First-principles data

r2SCAN on r2SCAN+rVV10 geometries gives one triplet O2 molecule in Y2O3 glass (remark: not checked against measurements; a learned potential made the glass; the search can miss sites where the gas takes an electron or reacts; for the intact gas, which may also react with the glass; may be too low, as a cell with no path isn't counted; in some cells the gas reacts beyond the saddle, or the gas is partly an ion, which semilocal DFT favours, or some of the gas's spin passes to the glass, or a lower path may be missing, or counted from a lower form of the glass, or the top is approximate, as no saddle converged, or one of the path's saddles is unconfirmed, so the barrier may be too low, or the barrier is only a lower bound for its path) a diffusion energy barrier ΔE_diff (top of the easiest pathway through the glass, with the lowest-energy site as zero), median value for 3 cells of 2.10 eV.